Sn4S7Se in No. 160, pressurized to 1.5 GPa by sX-LDA -> theoretical direct band gap 1.384 eV